DFT results

formula	space group	system	functional	directionally averaged hole effective mass (harmonic mean) [m0]
ZrHfS4	P2/m, #10	-2% equibiaxial strain in (100)	r2SCAN+rVV10	0.645